Relaxed structures from a DFT study of these cases:
- C on Si's site with added H near the interface of SiO2 on 4H-SiC(11-20)
- C on Si's site near the interface of SiO2 on 4H-SiC(11-20)

They can include metastable forms and reference structures, such as a clean host or a free molecule. Learned potentials proposed many of the starting structures, and made any amorphous part.

A periodic cell (C81H5O57Si105, charge -1), relaxed in r2SCAN:
248
Lattice="10.6618 0 0 0 10.0772 0 0.455 0.5969 26.1351" pbc="T T T"
C 8.105 2.111 0.513
Si 2.807 0.162 0.625
C 2.831 2.081 0.58
C 6.421 9.52 0.602
Si 8.124 0.209 0.7
Si 4.576 5.191 0.714
C 4.56 7.081 0.653
C 10.06 7.218 0.721
Si 6.35 7.623 0.651
C 1.091 9.51 0.746
Si 1.027 2.631 0.763
Si 6.333 2.722 0.762
C 0.939 4.527 0.769
C 6.341 4.595 0.805
Si 9.926 5.349 0.772
Si 1.185 7.666 0.872
Si 9.029 2.721 2.127
Si 5.457 0.143 2.154
Si 0.133 0.163 2.215
C 5.47 2.031 2.25
Si 3.706 2.664 2.182
C 3.695 4.547 2.235
C 7.282 7.101 2.205
Si 3.728 7.707 2.244
Si 9.058 7.763 2.218
C 3.683 9.612 2.192
C 9.022 9.651 2.215
C 0.129 2.048 2.255
C 9.036 4.612 2.255
Si 1.921 5.155 2.28
Si 7.258 5.216 2.297
C 1.992 7.026 2.356
Si 2.814 0.155 3.747
Si 8.14 0.181 3.749
C 2.807 2.048 3.736
C 8.147 2.075 3.709
C 6.369 9.603 3.712
Si 1.026 2.667 3.79
Si 6.364 2.669 3.776
C 1.03 4.549 3.808
C 6.362 4.559 3.803
Si 4.59 5.187 3.779
Si 9.923 5.199 3.795
C 4.625 7.087 3.764
C 9.929 7.101 3.765
Si 1.05 7.706 3.813
Si 6.393 7.719 3.752
C 1.04 9.596 3.752
Si 0.151 0.149 5.303
Si 5.481 0.148 5.277
C 0.147 2.04 5.319
C 5.481 2.041 5.306
Si 3.702 2.664 5.295
Si 9.035 2.673 5.284
C 3.706 4.555 5.315
C 9.036 4.56 5.317
Si 1.931 5.184 5.334
Si 7.259 5.188 5.329
C 1.939 7.08 5.333
C 7.27 7.084 5.29
Si 3.716 7.706 5.303
Si 9.041 7.714 5.303
C 3.704 9.595 5.285
C 9.031 9.605 5.284
C 2.82 2.039 6.836
C 8.149 2.04 6.824
C 4.604 7.076 6.831
C 9.935 7.08 6.832
Si 6.378 7.702 6.828
C 1.042 9.592 6.839
C 6.372 9.59 6.814
Si 2.82 10.222 6.84
Si 8.149 10.223 6.83
Si 1.042 2.661 6.865
Si 6.37 2.659 6.852
C 6.374 4.549 6.86
C 1.046 4.55 6.863
Si 4.598 5.181 6.86
Si 9.932 5.184 6.85
Si 1.05 7.703 6.861
C 0.158 2.037 8.404
C 5.486 2.03 8.384
Si 3.707 2.654 8.397
Si 9.043 2.655 8.377
C 3.717 4.545 8.398
C 9.047 4.544 8.376
Si 1.944 5.177 8.403
Si 7.27 5.175 8.394
C 1.941 7.073 8.385
C 7.271 7.069 8.352
Si 3.715 7.697 8.374
Si 9.047 7.697 8.371
C 3.706 9.586 8.373
C 9.04 9.585 8.36
Si 0.157 10.22 8.389
Si 5.482 10.214 8.368
C 2.832 2.033 9.929
C 8.154 2.023 9.905
Si 6.37 2.635 9.941
C 1.07 4.543 9.939
C 6.376 4.524 9.937
Si 9.955 5.168 9.902
C 4.608 7.062 9.892
C 9.948 7.062 9.893
Si 1.057 7.698 9.926
Si 6.381 7.689 9.886
C 1.044 9.588 9.922
C 6.371 9.579 9.893
Si 2.823 10.22 9.934
Si 8.149 10.206 9.902
Si 1.06 2.652 9.966
Si 4.602 5.165 9.956
Si 9.058 2.628 11.446
C 9.061 4.522 11.419
Si 7.303 5.16 11.434
C 7.301 7.033 11.378
Si 3.717 7.69 11.428
Si 9.067 7.691 11.427
C 9.044 9.572 11.422
C 5.491 2.027 11.479
C 10.832 2.044 11.521
Si 3.698 2.63 11.535
C 3.751 4.524 11.512
Si 1.967 5.174 11.491
C 1.947 7.073 11.452
C 3.699 9.576 11.466
Si 5.471 10.192 11.453
Si 10.822 10.228 11.474
C 8.125 1.959 12.944
Si 9.968 5.199 12.907
C 4.642 6.999 12.89
Si 6.389 7.608 12.901
C 6.359 9.478 12.925
Si 8.099 10.138 12.95
C 2.852 2.034 13.042
C 1.071 4.576 13.032
C 9.971 7.068 12.962
Si 1.078 7.731 13.001
C 1.021 9.605 13.012
Si 2.813 10.269 13.041
Si 6.378 2.574 13.057
Si 1.133 2.67 13.113
Si 4.619 5.14 13.105
C 6.504 4.557 13.156
C 7.498 5.28 14.052
C 7.324 6.756 14.312
Si 8.938 2.695 14.395
C 8.822 4.628 14.374
Si 3.805 7.636 14.378
C 8.963 9.46 14.442
C 2.018 7.182 14.526
Si 8.988 7.606 14.478
C 3.736 9.459 14.481
Si 10.674 10.177 14.498
C 5.597 1.789 14.553
C 10.693 2.025 14.58
Si 1.94 5.302 14.571
Si 5.541 9.973 14.559
C 3.681 4.588 14.664
Si 3.952 2.656 15.046
H 8.444 9.817 15.339
H 6.229 2.099 15.39
O 6.279 8.97 15.635
H 2.857 1.892 15.663
O 0.808 5.002 15.717
O 4.588 7.15 15.732
O 3.068 9.429 15.813
O 8.423 2.312 15.927
Si 9.879 5.304 15.857
O 9.636 6.911 15.851
O 0.554 9.466 15.863
O 0.309 2.368 16.004
Si 6.262 7.198 15.977
Si 1.77 8.391 15.961
O 6.174 5.454 16.19
Si 4.686 4.814 16.278
O 4.724 3.209 16.501
Si 9.651 2.77 16.916
O 9.497 4.391 17.145
O 1.59 7.605 17.36
O 6.978 7.41 17.462
O 3.991 5.297 17.702
O 9.676 2.073 18.339
Si 7.119 8.143 18.876
Si 1.673 7.848 18.952
O 8.555 8.917 18.955
Si 4.372 4.518 19.057
O 5.806 9.085 19.077
O 3.785 3.033 19.242
O 3.228 8.183 19.207
O 5.969 4.414 19.325
O 0.562 8.971 19.347
O 3.782 0.513 19.608
Si 4.377 9.124 19.82
Si 9.247 2.152 19.891
O 1.38 6.549 19.893
O 7.697 2.552 20.021
Si 9.762 9.252 19.991
Si 3.251 1.881 20.205
O 7.135 7.198 20.191
O 1.644 2.049 20.266
O 3.743 5.392 20.252
O 9.575 0.699 20.479
Si 6.794 3.773 20.556
O 10.085 3.227 20.756
Si 2.365 5.801 20.951
Si 0.915 3.026 21.327
O 7.668 4.928 21.26
O 9.676 8.43 21.377
O 4.547 8.703 21.38
O 1.589 4.491 21.494
Si 7.11 6.402 21.584
O 5.821 3.263 21.722
O 3.677 1.911 21.772
O 5.596 6.414 22.18
O 2.894 6.755 22.167
Si 4.36 7.446 22.384
Si 4.985 2.256 22.632
O 8.077 7.001 22.743
O 0.975 2.3 22.79
Si 8.951 8.357 22.808
O 5.86 0.95 22.968
O 7.95 9.579 23.134
Si 7.151 0.675 23.902
O 8.059 2.025 23.919
O 4.453 7.981 23.906
O 10.112 8.284 23.949
O 4.554 2.934 24.026
O 10.036 3.775 24.062
Si 0.852 3.128 24.166
O 2.223 4.011 24.341
O 7.588 4.559 24.427
Si 8.633 3.296 24.738
Si 3.644 3.67 25.116
Si 3.979 8.371 25.379
Si 10.308 8.976 25.388
O 6.467 10.477 25.374
O 4.312 5.103 25.532
Si 7.769 5.793 25.493
O 7.451 7.416 25.456
O 0.98 9.946 25.515
O 3.88 10.007 25.488
O 9.162 10.115 25.518
O 0.763 2.443 25.636
H 6.017 2.883 25.734
O 9.378 5.653 25.673
O 2.493 7.746 25.691
H 1.922 5.521 26.035

A periodic cell (C81H5O57Si105, charge +2, net moment 1 μB), relaxed in r2SCAN:
248
Lattice="10.6618 0 0 0 10.0772 0 0.455 0.5969 26.1351" pbc="T T T"
C 8.1 2.118 0.514
Si 2.799 0.165 0.616
C 2.818 2.086 0.583
C 6.414 9.523 0.603
Si 8.114 0.217 0.701
Si 4.567 5.193 0.71
C 4.547 7.083 0.654
C 10.045 7.228 0.735
Si 6.339 7.627 0.653
Si 1.014 2.641 0.761
Si 6.325 2.728 0.76
C 0.929 4.536 0.774
C 6.332 4.599 0.81
Si 9.917 5.358 0.774
C 1.083 9.521 0.755
Si 1.172 7.676 0.879
Si 9.015 2.736 2.126
Si 0.119 0.178 2.217
Si 5.441 0.156 2.151
Si 3.692 2.675 2.178
C 3.679 4.559 2.236
C 7.262 7.113 2.218
Si 3.712 7.719 2.242
Si 9.039 7.777 2.224
C 3.668 9.623 2.194
C 9.006 9.664 2.223
C 5.457 2.044 2.256
C 0.113 2.062 2.258
C 9.021 4.626 2.263
Si 1.906 5.169 2.28
Si 7.243 5.229 2.301
C 1.976 7.038 2.368
Si 2.793 0.173 3.74
Si 8.119 0.201 3.748
C 2.788 2.066 3.741
C 8.127 2.094 3.719
C 6.348 9.622 3.723
Si 1.005 2.686 3.786
Si 6.345 2.688 3.777
C 1.009 4.567 3.817
C 6.341 4.578 3.815
Si 4.57 5.205 3.774
Si 9.902 5.219 3.796
C 4.602 7.105 3.775
C 9.906 7.121 3.782
Si 1.026 7.725 3.814
Si 6.37 7.738 3.755
C 1.019 9.615 3.764
Si 0.123 0.174 5.3
Si 5.454 0.174 5.276
C 0.12 2.064 5.328
C 5.456 2.066 5.322
Si 3.677 2.689 5.287
Si 9.009 2.699 5.283
C 3.679 4.579 5.321
C 9.009 4.585 5.331
Si 1.905 5.208 5.331
Si 7.234 5.214 5.331
C 1.911 7.104 5.348
C 7.242 7.111 5.312
Si 3.688 7.73 5.3
Si 9.013 7.74 5.305
C 3.679 9.618 5.295
C 9.003 9.631 5.3
Si 2.787 0.173 6.829
Si 8.116 0.179 6.831
C 2.788 2.067 6.842
C 8.117 2.072 6.842
Si 4.569 5.211 6.849
C 4.572 7.106 6.848
Si 6.345 7.735 6.832
C 6.339 9.623 6.838
Si 1.009 2.69 6.856
Si 6.341 2.693 6.854
C 1.013 4.579 6.877
C 6.343 4.582 6.881
Si 9.9 5.214 6.851
C 9.901 7.111 6.855
Si 1.016 7.732 6.858
C 1.009 9.62 6.855
C 5.45 2.074 8.415
C 10.779 2.068 8.415
Si 3.671 2.69 8.375
Si 9.003 2.692 8.378
C 3.681 4.579 8.403
C 9.01 4.581 8.396
Si 1.905 5.21 8.398
Si 7.237 5.216 8.4
C 1.904 7.105 8.404
C 7.234 7.111 8.384
Si 3.678 7.731 8.366
Si 9.009 7.735 8.374
C 3.671 9.618 8.387
C 8.999 9.622 8.386
Si 5.446 10.257 8.372
Si 10.777 10.252 8.383
C 2.779 2.061 9.923
C 8.108 2.067 9.935
Si 4.579 5.209 9.921
Si 9.902 5.208 9.911
C 4.574 7.102 9.913
C 9.903 7.103 9.922
Si 1.011 7.73 9.919
Si 6.344 7.744 9.893
C 0.996 9.621 9.942
C 6.325 9.633 9.934
Si 2.772 10.246 9.912
Si 8.107 10.252 9.911
Si 1.001 2.686 9.951
Si 6.339 2.697 9.95
C 1.019 4.574 9.956
C 6.352 4.586 9.979
Si 3.656 2.67 11.448
C 7.259 7.126 11.435
Si 3.665 7.724 11.407
Si 9.033 7.741 11.44
C 5.446 2.102 11.538
C 10.757 2.073 11.53
Si 8.986 2.683 11.463
C 3.7 4.554 11.475
C 9.015 4.572 11.458
Si 1.92 5.201 11.475
Si 7.264 5.248 11.481
C 1.904 7.095 11.467
C 3.658 9.609 11.475
C 8.986 9.621 11.466
Si 5.425 10.267 11.463
Si 10.762 10.253 11.473
C 2.723 2.019 12.941
Si 9.96 5.201 12.934
C 4.606 7.033 12.917
Si 6.333 7.745 12.899
C 8.061 2.035 13.015
Si 4.53 5.166 13.014
C 9.923 7.074 12.988
Si 1.034 7.726 12.998
C 0.968 9.594 13.026
C 6.275 9.615 13.011
Si 2.731 10.225 12.999
Si 8.057 10.203 12.991
Si 0.993 2.689 13.082
Si 6.33 2.708 13.112
C 1.094 4.593 13.062
C 6.427 4.704 13.167
Si 3.749 7.707 14.331
C 6.765 5.51 14.376
Si 3.541 2.563 14.464
Si 8.961 2.674 14.463
C 9.281 4.478 14.458
C 7.134 6.96 14.454
C 2.026 7.184 14.544
Si 8.982 7.575 14.498
C 8.915 9.449 14.478
C 3.695 9.518 14.523
Si 10.641 10.145 14.524
C 5.35 2.031 14.623
C 10.702 1.963 14.614
C 3.704 4.48 14.607
Si 1.957 5.295 14.618
Si 5.437 10.2 14.598
H 8.459 9.841 15.394
O 6.386 5.08 15.559
H 2.863 2.078 15.682
O 9.616 6.838 15.849
O 4.704 7.227 15.847
O 3.036 9.423 15.849
O 6.202 9.376 15.823
O 5.503 2.693 15.932
O 0.989 5.044 15.898
O 0.5 9.415 15.892
O 8.412 2.297 15.973
O 0.305 2.356 16.017
Si 4.97 4.246 15.97
Si 10.028 5.245 15.954
Si 6.386 7.773 16.018
Si 1.725 8.378 15.984
H 4.193 7.192 16.68
Si 9.646 2.738 16.973
O 9.573 4.364 17.238
O 1.689 7.536 17.344
O 4.553 4.735 17.426
O 6.985 7.401 17.449
O 9.626 1.993 18.36
Si 4.635 4.29 19.007
Si 1.772 7.775 18.958
Si 7.223 8.077 18.963
O 8.657 8.829 18.962
O 3.361 8.071 19.113
O 5.903 9 19.102
O 3.961 2.859 19.203
O 0.664 8.891 19.331
O 6.195 4.251 19.372
O 3.836 10.462 19.569
O 1.478 6.457 19.839
Si 4.457 9.024 19.835
O 3.842 5.372 19.874
Si 9.34 2.069 19.955
Si 9.876 9.171 20.016
Si 3.342 1.752 20.199
O 1.741 1.925 20.221
O 7.796 2.393 20.243
O 7.236 7.036 20.171
O 9.737 0.619 20.488
O 10.227 3.183 20.702
Si 6.923 3.66 20.706
Si 2.541 5.675 20.798
Si 1.047 2.933 21.288
O 1.848 4.336 21.335
O 7.789 4.839 21.361
O 9.752 8.347 21.383
O 4.61 8.615 21.379
Si 7.216 6.318 21.636
O 3.754 1.802 21.752
O 5.813 3.266 21.78
O 3.06 6.582 22.03
O 5.692 6.348 22.182
Si 4.442 7.357 22.396
Si 5.01 2.2 22.675
O 1.042 2.289 22.778
O 8.147 6.984 22.765
Si 9.016 8.344 22.826
O 5.911 0.91 22.964
O 8.011 9.573 23.103
Si 7.204 0.65 23.91
O 8.075 2.023 23.916
O 4.425 7.914 23.902
O 4.519 2.873 24.041
O 10.041 3.758 24.023
O 10.164 8.287 23.963
Si 0.861 3.127 24.155
O 2.222 4.023 24.331
O 7.59 4.559 24.428
Si 8.645 3.301 24.734
Si 3.633 3.666 25.119
Si 3.964 8.36 25.377
Si 10.307 8.987 25.405
O 6.477 10.457 25.363
O 4.319 5.093 25.522
Si 7.768 5.793 25.499
O 7.45 7.418 25.462
O 0.969 9.964 25.53
O 3.873 9.998 25.479
O 9.146 10.115 25.515
O 0.756 2.455 25.63
H 6.007 2.876 25.738
O 9.379 5.644 25.672
O 2.475 7.749 25.697
H 1.912 5.531 26.039

A periodic cell (C81H5O57Si105, charge +2, net moment 1 μB), relaxed in r2SCAN:
248
Lattice="10.6618 0 0 0 10.0772 0 0.455 0.5969 26.1351" pbc="T T T"
C 8.101 2.121 0.516
Si 2.799 0.168 0.613
C 2.817 2.089 0.585
C 4.548 7.087 0.65
C 6.414 9.527 0.606
Si 8.114 0.22 0.702
Si 4.568 5.197 0.709
C 10.045 7.23 0.736
Si 6.34 7.632 0.653
Si 1.014 2.644 0.763
Si 6.327 2.732 0.762
C 0.93 4.54 0.775
C 6.334 4.604 0.811
Si 9.918 5.361 0.775
C 1.082 9.524 0.752
Si 1.172 7.679 0.879
Si 9.017 2.739 2.127
Si 0.12 0.182 2.216
Si 5.443 0.161 2.152
Si 3.694 2.679 2.179
C 3.681 4.563 2.236
C 7.264 7.117 2.219
Si 3.714 7.723 2.239
Si 9.04 7.781 2.224
C 3.67 9.627 2.192
C 9.008 9.668 2.224
C 5.458 2.048 2.257
C 0.115 2.066 2.26
C 9.023 4.63 2.264
Si 1.908 5.173 2.28
Si 7.245 5.233 2.301
C 1.978 7.043 2.368
Si 2.796 0.178 3.739
Si 8.122 0.206 3.749
C 2.791 2.07 3.742
C 8.13 2.099 3.721
C 6.351 9.627 3.724
Si 1.009 2.691 3.787
Si 6.348 2.693 3.778
C 1.012 4.572 3.818
C 6.345 4.583 3.816
Si 4.573 5.21 3.774
Si 9.906 5.223 3.797
C 4.605 7.11 3.773
C 9.909 7.125 3.782
Si 1.03 7.73 3.814
Si 6.373 7.743 3.755
C 1.022 9.62 3.764
Si 0.128 0.179 5.3
Si 5.458 0.179 5.277
C 0.125 2.069 5.33
C 5.46 2.072 5.323
Si 3.681 2.694 5.287
Si 9.013 2.704 5.284
C 3.684 4.584 5.321
C 9.014 4.591 5.333
Si 1.909 5.214 5.331
Si 7.238 5.22 5.332
C 1.916 7.109 5.349
C 7.246 7.116 5.311
Si 3.693 7.735 5.298
Si 9.017 7.745 5.306
C 3.683 9.624 5.294
C 9.008 9.636 5.301
Si 2.793 0.179 6.828
Si 8.121 0.184 6.831
C 2.793 2.073 6.843
C 8.123 2.078 6.845
Si 4.575 5.217 6.848
C 4.578 7.112 6.845
Si 6.351 7.741 6.831
C 6.344 9.629 6.838
Si 1.015 2.696 6.858
Si 6.346 2.699 6.855
C 1.019 4.584 6.879
C 6.349 4.588 6.882
Si 9.906 5.22 6.853
C 9.907 7.116 6.856
Si 1.022 7.738 6.859
C 1.015 9.626 6.855
C 5.457 2.081 8.416
C 10.786 2.074 8.418
Si 3.678 2.696 8.375
Si 9.01 2.699 8.38
C 3.688 4.585 8.402
C 9.017 4.588 8.401
Si 1.913 5.216 8.399
Si 7.244 5.222 8.4
C 1.911 7.112 8.406
C 7.241 7.118 8.383
Si 3.686 7.737 8.364
Si 9.016 7.742 8.374
C 3.678 9.625 8.384
C 9.007 9.629 8.387
Si 5.452 10.263 8.371
Si 10.784 10.258 8.384
C 2.788 2.067 9.923
C 8.117 2.075 9.939
Si 4.585 5.218 9.919
Si 9.913 5.215 9.914
C 4.58 7.11 9.907
C 9.914 7.11 9.925
Si 1.022 7.737 9.923
Si 6.35 7.751 9.89
C 1.004 9.627 9.944
C 6.333 9.64 9.933
Si 2.782 10.253 9.911
Si 8.114 10.259 9.91
Si 1.011 2.692 9.953
Si 6.345 2.704 9.951
C 1.028 4.58 9.96
C 6.361 4.593 9.979
Si 3.664 2.677 11.449
C 7.271 7.135 11.431
Si 3.679 7.73 11.412
Si 9.041 7.751 11.435
C 5.455 2.108 11.537
C 10.767 2.08 11.535
Si 8.997 2.691 11.464
C 3.709 4.56 11.474
C 9.027 4.581 11.467
Si 1.931 5.209 11.478
Si 7.273 5.257 11.479
C 1.913 7.101 11.47
C 3.665 9.617 11.468
C 8.996 9.63 11.467
Si 5.43 10.273 11.463
Si 10.775 10.259 11.476
C 2.735 2.022 12.942
Si 9.975 5.208 12.939
C 4.61 7.049 12.9
Si 6.33 7.751 12.892
C 8.071 2.051 13.018
Si 4.542 5.189 13.008
C 9.945 7.08 13.004
Si 1.072 7.732 13.017
C 0.981 9.598 13.028
C 6.28 9.625 13.011
Si 2.753 10.223 13.002
Si 8.052 10.22 12.98
Si 1.011 2.689 13.087
Si 6.332 2.718 13.113
C 1.105 4.599 13.079
C 6.441 4.711 13.161
C 6.779 5.513 14.367
Si 8.914 7.618 14.413
Si 3.836 7.684 14.41
Si 3.559 2.574 14.462
Si 8.975 2.672 14.468
C 9.301 4.492 14.476
C 7.155 6.965 14.451
C 3.702 9.524 14.514
C 8.912 9.467 14.473
Si 10.654 10.131 14.522
C 5.364 2.043 14.625
C 10.712 1.952 14.623
C 3.723 4.487 14.594
Si 2.004 5.316 14.621
C 2.063 7.19 14.55
Si 5.441 10.205 14.614
H 8.426 9.844 15.38
O 6.41 5.081 15.547
H 2.874 2.105 15.682
O 4.721 7.231 15.755
O 6.22 9.388 15.824
O 3 9.499 15.825
O 5.51 2.718 15.925
O 1.041 5.043 15.922
O 9.626 6.827 15.924
O 0.464 9.326 15.875
O 0.309 2.344 16.033
O 8.416 2.291 15.976
Si 4.975 4.278 15.968
Si 10.096 5.125 15.977
Si 6.258 7.754 16.014
Si 1.783 8.378 15.989
H 9.944 7.441 16.616
Si 9.644 2.678 16.995
O 9.605 4.316 17.275
O 4.546 4.72 17.426
O 6.984 7.396 17.414
O 1.569 7.555 17.355
O 9.606 1.933 18.376
Si 7.19 8.049 18.932
O 8.65 8.781 18.935
Si 4.612 4.309 19.005
Si 1.735 7.786 18.969
O 3.302 8.109 19.126
O 5.882 8.981 19.087
O 3.929 2.885 19.224
O 6.17 4.266 19.383
O 0.625 8.9 19.353
O 3.866 10.486 19.568
O 1.44 6.458 19.839
Si 4.438 9.026 19.822
O 3.817 5.395 19.866
Si 9.306 2.045 19.973
Si 9.832 9.149 20.029
Si 3.336 1.757 20.207
O 1.729 1.902 20.229
O 7.768 2.401 20.233
O 7.22 7.029 20.163
O 9.661 0.589 20.516
O 10.21 3.155 20.701
Si 6.899 3.668 20.709
Si 2.514 5.679 20.791
Si 1.035 2.921 21.287
O 1.826 4.331 21.317
O 7.776 4.841 21.363
O 9.714 8.316 21.388
O 4.593 8.61 21.367
Si 7.191 6.317 21.63
O 3.737 1.805 21.764
O 5.8 3.268 21.789
O 3.03 6.584 22.028
O 5.663 6.34 22.168
Si 4.418 7.356 22.385
Si 4.998 2.199 22.681
O 1.034 2.289 22.78
O 8.106 6.982 22.776
Si 8.99 8.332 22.837
O 5.903 0.91 22.967
O 8 9.573 23.111
Si 7.195 0.653 23.913
O 8.07 2.024 23.917
O 4.412 7.913 23.893
O 10.038 3.76 24.024
O 10.147 8.28 23.966
O 4.516 2.87 24.05
Si 0.858 3.13 24.156
O 2.22 4.025 24.33
O 7.588 4.561 24.43
Si 8.642 3.302 24.735
Si 3.63 3.669 25.122
Si 3.961 8.361 25.371
Si 10.304 8.986 25.405
O 6.473 10.463 25.369
O 4.318 5.096 25.523
Si 7.769 5.796 25.499
O 7.453 7.422 25.464
O 0.967 9.964 25.526
O 3.87 10 25.476
O 9.145 10.117 25.517
O 0.756 2.458 25.632
H 6.007 2.88 25.74
O 9.379 5.647 25.673
O 2.474 7.75 25.697
H 1.912 5.534 26.039

A periodic cell (C81H5O57Si105, charge +2, net moment 1 μB), relaxed in r2SCAN:
248
Lattice="10.6618 0 0 0 10.0772 0 0.455 0.5969 26.1351" pbc="T T T"
C 8.099 2.12 0.518
Si 2.799 0.167 0.618
C 2.817 2.089 0.584
C 6.412 9.525 0.616
Si 8.112 0.218 0.71
Si 4.565 5.197 0.715
C 4.546 7.086 0.651
C 10.045 7.229 0.739
Si 6.338 7.629 0.66
Si 1.012 2.642 0.764
Si 6.324 2.729 0.767
C 0.928 4.537 0.776
C 6.331 4.601 0.815
Si 9.916 5.358 0.78
C 1.083 9.523 0.758
Si 1.172 7.676 0.882
Si 9.014 2.736 2.132
Si 0.119 0.179 2.222
Si 5.439 0.157 2.16
Si 3.691 2.677 2.182
C 3.678 4.56 2.239
C 7.262 7.114 2.222
Si 3.711 7.72 2.244
Si 9.038 7.777 2.23
C 3.667 9.624 2.195
C 9.006 9.665 2.227
C 5.455 2.045 2.26
C 0.112 2.062 2.26
C 9.02 4.627 2.266
Si 1.905 5.169 2.284
Si 7.241 5.23 2.306
C 1.975 7.039 2.37
Si 2.791 0.174 3.744
C 2.786 2.066 3.743
C 8.126 2.094 3.722
C 6.348 9.622 3.728
Si 8.118 0.201 3.754
Si 1.004 2.686 3.79
Si 6.343 2.688 3.782
C 1.008 4.567 3.819
C 6.34 4.578 3.818
Si 4.569 5.206 3.778
Si 9.901 5.219 3.802
C 4.601 7.106 3.775
C 9.905 7.12 3.785
Si 1.026 7.725 3.818
Si 6.369 7.739 3.76
C 1.018 9.615 3.767
Si 0.122 0.173 5.305
Si 5.453 0.173 5.282
C 0.119 2.064 5.33
C 5.455 2.066 5.324
Si 3.676 2.689 5.29
Si 9.008 2.698 5.288
C 3.678 4.579 5.322
C 9.008 4.585 5.334
Si 1.903 5.208 5.335
Si 7.233 5.214 5.336
C 7.241 7.11 5.313
Si 3.687 7.73 5.302
Si 9.012 7.739 5.311
C 3.678 9.618 5.296
C 9.002 9.63 5.304
C 1.91 7.103 5.351
Si 2.785 0.172 6.833
Si 8.114 0.177 6.836
C 2.786 2.067 6.844
C 8.116 2.071 6.845
C 4.571 7.105 6.847
Si 6.344 7.734 6.835
C 6.337 9.622 6.841
Si 1.008 2.689 6.86
Si 6.339 2.692 6.858
C 1.012 4.577 6.879
C 6.342 4.58 6.882
Si 4.567 5.21 6.852
Si 9.899 5.213 6.856
C 9.9 7.109 6.86
Si 1.015 7.731 6.863
C 1.008 9.619 6.857
C 5.448 2.072 8.416
C 10.777 2.066 8.417
Si 3.67 2.689 8.378
Si 9.002 2.691 8.383
C 3.679 4.577 8.403
C 9.009 4.579 8.399
Si 1.903 5.208 8.402
Si 7.236 5.214 8.403
C 1.903 7.104 8.407
C 7.233 7.109 8.383
Si 3.676 7.729 8.368
Si 9.008 7.733 8.381
C 3.669 9.617 8.387
C 8.998 9.62 8.39
Si 10.776 10.25 8.388
Si 5.444 10.255 8.376
C 2.778 2.058 9.924
C 8.107 2.064 9.938
Si 4.576 5.209 9.922
Si 9.902 5.206 9.915
C 4.571 7.101 9.91
C 9.902 7.1 9.93
Si 1.011 7.728 9.926
Si 6.341 7.742 9.891
C 0.994 9.618 9.945
C 6.324 9.63 9.936
Si 2.771 10.244 9.915
Si 8.107 10.248 9.916
Si 1 2.683 9.954
Si 6.337 2.694 9.953
C 1.018 4.571 9.959
C 6.35 4.583 9.978
C 7.26 7.123 11.428
Si 3.663 7.72 11.414
C 5.444 2.099 11.536
C 10.757 2.07 11.532
Si 3.653 2.667 11.451
Si 8.986 2.679 11.466
C 3.697 4.551 11.474
C 9.014 4.569 11.461
Si 1.918 5.2 11.48
Si 7.262 5.245 11.478
C 1.9 7.092 11.47
Si 9.034 7.737 11.451
C 3.655 9.608 11.472
C 8.986 9.617 11.471
Si 10.764 10.248 11.48
Si 5.42 10.265 11.466
C 2.724 2.013 12.943
Si 9.962 5.193 12.938
C 4.592 7.039 12.905
Si 6.315 7.742 12.879
C 8.058 2.03 13.015
Si 4.522 5.179 13.011
C 9.932 7.066 13.013
Si 1.052 7.722 13.017
C 0.97 9.59 13.029
C 6.269 9.614 13.015
Si 2.739 10.214 13.006
Si 8.051 10.198 12.992
Si 0.997 2.683 13.084
Si 6.325 2.705 13.11
C 1.094 4.589 13.071
C 6.425 4.699 13.16
C 6.769 5.507 14.355
C 7.137 6.958 14.42
Si 3.805 7.676 14.407
Si 3.542 2.566 14.464
Si 8.962 2.656 14.462
C 9.274 4.463 14.456
Si 8.953 7.573 14.492
C 8.91 9.445 14.481
C 3.693 9.513 14.525
Si 10.645 10.128 14.529
C 5.352 2.038 14.624
C 10.704 1.951 14.615
C 3.699 4.481 14.604
Si 1.959 5.311 14.627
C 2.042 7.186 14.551
Si 5.426 10.205 14.607
H 8.448 9.84 15.393
O 6.405 5.087 15.55
H 2.866 2.086 15.686
O 4.708 7.221 15.772
O 6.212 9.38 15.837
O 3.009 9.464 15.839
O 5.508 2.715 15.922
O 0.962 5.075 15.899
O 9.459 6.799 15.929
Si 6.233 7.758 15.9
O 0.484 9.373 15.889
O 8.415 2.275 15.976
O 0.309 2.357 16.017
Si 4.969 4.272 15.958
Si 10.006 5.217 15.954
Si 1.75 8.369 15.995
Si 9.649 2.714 16.971
H 8.034 7.024 17.063
O 9.554 4.343 17.246
O 4.574 4.726 17.425
O 7.151 7.379 17.363
O 1.62 7.543 17.361
O 9.645 1.966 18.36
O 5.795 8.819 18.941
Si 4.628 4.335 19.004
Si 1.683 7.773 18.963
Si 7.202 8.082 19.03
O 8.589 8.88 18.995
O 3.95 2.915 19.25
O 3.219 8.161 19.213
O 0.572 8.889 19.33
O 6.187 4.305 19.397
O 4.001 10.523 19.586
O 3.831 5.444 19.837
O 1.415 6.447 19.849
Si 4.423 9.012 19.822
Si 9.349 2.089 19.949
Si 9.831 9.2 20.055
Si 3.377 1.765 20.218
O 1.767 1.88 20.231
O 7.804 2.429 20.209
O 7.242 7.026 20.201
O 9.701 0.641 20.529
O 10.262 3.193 20.675
Si 6.918 3.671 20.706
Si 2.528 5.694 20.776
Si 1.077 2.923 21.276
O 1.894 4.32 21.306
O 4.692 8.591 21.347
O 7.798 4.833 21.381
O 9.695 8.348 21.397
Si 7.209 6.296 21.68
O 3.745 1.809 21.782
O 5.819 3.251 21.776
O 3.049 6.612 22.006
O 5.679 6.322 22.199
Si 4.442 7.357 22.388
Si 5.01 2.205 22.691
O 1.042 2.299 22.771
O 8.132 6.977 22.8
Si 8.994 8.343 22.858
O 5.904 0.91 22.979
O 7.987 9.568 23.123
Si 7.194 0.656 23.929
O 8.07 2.025 23.921
O 4.414 7.93 23.887
O 10.038 3.757 24.021
O 10.16 8.292 23.97
O 4.532 2.894 24.05
Si 0.861 3.132 24.153
O 2.224 4.026 24.326
O 7.589 4.562 24.432
Si 8.644 3.302 24.741
Si 3.631 3.674 25.126
Si 3.961 8.364 25.374
Si 10.304 8.99 25.416
O 6.47 10.465 25.38
O 4.314 5.103 25.526
Si 7.767 5.794 25.507
O 7.452 7.42 25.468
O 0.965 9.968 25.533
O 3.869 10.002 25.477
O 9.139 10.116 25.52
O 0.757 2.459 25.627
H 6.007 2.881 25.742
O 9.379 5.644 25.675
O 2.473 7.752 25.695
H 1.91 5.533 26.041
